First-principles data

When Li2BiSbSe4 [P2/m] is calculated with r²SCAN, the theoretical electronic band gap is 1.08 eV.